Calculated properties

PBEsol predicts that substitutional In on the Zn site (InZn) (site 1 of 2) in 4H-zinc sulphide (1 out of 16) has a substitution energy of 1.97 eV. PBEsol predicts that substitutional N on the C site (NC) (site 2 of 3) in hexagonal SnC (tin carbide) (space group No. 186) (1 out of 24) has a substitution energy of -0.57 eV. PBE gives substitutional Mn on the vanadium site (Mn_V) in orthorhombic C4Ti2VZr (space group No. 47) (1 out of 4) a substitution energy of 1.67 eV. PBEsol gives substitutional Si on the As site (SiAs) in monoclinic Al2AsIn2P3 (space group No. 6) (1 out of 4) a substitution energy of 1.64 eV. revTPSS predicts that substitutional P on the S site (PS) in rhombohedral AsSSbTe2 (space group No. 160) (1 out of 7) (remark: doubtful: it includes the strain energy of another functional's geometry) has a substitution energy of 0.43 eV. AM05 predicts that substitutional Pt on the Ni site (PtNi) in monoclinic GeNiPdSi (space group No. 4) (1 out of 8) (remark: doubtful: it includes the strain energy of another functional's geometry) has a substitution energy of -0.03 eV. PET-OMAD-S (machine-learned potential) predicts that substitutional Cl on the Te site (ClTe) (site 1 of 2) in trigonal SSeTe2W2 (space group No. 156) (1 out of 8) (remark: doubtful: it includes the strain energy of another functional's geometry) has a substitution energy of 0.07 eV. PET-OMat-S (machine-learned potential) gives substitutional Nb on the Ti site (NbTi) in trigonal HfN3TiZr (space group No. 156) (1 out of 4) a substitution energy of 1.43 eV.